Computed values

Calculations on the gas-phase dissociative ionization e⁻ + ZnH(OSiMe3) → Zn(OSiMe3) + H⁺ + 2 e⁻ with r2SCAN-D4//ωB97X-D3(BJ) (remark: not checked against measurements) yield a thermochemical threshold energy at 0 K of 17.04 eV.

Calculations on the gas-phase electron-impact dissociative ionization e + Ta(SiCl3)Cl4 → TaCl4⁺ + SiCl3 + 2e with ωB97M-V//ωB97X-D3(BJ) (remark: not checked against measurements) yield a thermochemical threshold energy at 0 K of 9.18 eV.